DFT results

1. hydrogen interstitial near the interface of nitrided SiO2 on polar 4H-SiC surfaces, 1.0 Å into the 4H-SiC from interface 1, the Si face, (0001), of 4H-SiC against nitrided SiO2, bonded to 1 C + 1 Si at charge +1, bonded to 2 Si at charge -1: HSE06 hybrid DFT (remark: one site in one model; a metastable level; this method missed its lab check; includes rebonding) vertical level above valence band of 4H-SiC (charge +1 to 0) 3.11 eV, relaxation energy after the vertical transition (charge +1 to 0) 0.89 eV, vertical level above valence band of 4H-SiC (charge 0 to +1) 1.30 eV, relaxation energy after the vertical transition (charge 0 to +1) 0.93 eV, mass-weighted displacement ΔQ between the charge states (+1/0) 5.3 amu^½ Å